Simulation summary

Li8SnGeO8 (space group #38), +1.5% shear strain between [010] and [001] | rigid-ion Morse (force field) | energy relative to the unstrained cell 0.229 meV/atom | shear stress 0.467 GPa
Hg6ZnCd5Se4Te8 (space group #42), +3.6% shear strain between [100] and [010] | Stillinger-Weber (force field) | energy relative to the unstrained cell 1.940 meV/atom | shear stress 0.551 GPa
Ni2PdSn2 (space group P3m1), +1% biaxial strain in the (0001) plane | MACE-MPA-0 (machine-learned potential) | energy relative to the unstrained cell 2.757 meV/atom | mean in-plane stress, positive in tension 2.579 GPa
Mg2Pb3Se3S2 (space group #44), +1.5% uniaxial strain along [100] | SevenNet-0 (machine-learned potential) | energy relative to the unstrained cell 1.103 meV/atom | uniaxial stress, positive in tension 0.930 GPa
PtAgCuAl (space group Pmmm), -1.6% biaxial strain in the (001) plane | PET-MAD-S 1.6 (machine-learned potential) | energy relative to the unstrained cell 5.786 meV/atom | mean in-plane stress, positive in tension -4.100 GPa
Cd3HgSe4 (space group #6), -3.6% biaxial strain in the (100) plane | DFT-r2SCAN | energy relative to the unstrained cell 20.72 meV/atom | mean in-plane stress, positive in tension -3.088 GPa
AgAlGeO4 (space group I-4), +1.2% biaxial strain in the (001) plane | CHGNet 0.3.0 (machine-learned potential) | energy relative to the unstrained cell 0.736 meV/atom | mean in-plane stress, positive in tension 0.640 GPa
SnTe (space group #62), +2.4% biaxial strain in the (100) plane | r²SCAN+rVV10 | energy relative to the unstrained cell 7.641 meV/atom | mean in-plane stress, positive in tension 1.499 GPa
ZrIrGa5 (space group P4/mmm), +2% biaxial strain in the (001) plane | DFT-PBEsol (remark: doubtful) | energy relative to the unstrained cell 6.765 meV/atom
4H-Ge, +4.5% shear strain between [0001] and [11-20] | DFT-PBEsol | energy relative to the unstrained cell 5.672 meV/atom | shear stress 1.769 GPa
AlGa (space group #166), -1.5% biaxial strain in the (0001) plane, other dimensions held | MACE-MPA-0 (machine-learned potential) | energy relative to the unstrained cell 4.058 meV/atom | mean in-plane stress, positive in tension -2.639 GPa
AgInSeTe (space group #160), +2.4% biaxial strain in the (0001) plane | MACE-MPA-0 (machine-learned potential) | energy relative to the unstrained cell 8.205 meV/atom | mean in-plane stress, positive in tension 1.706 GPa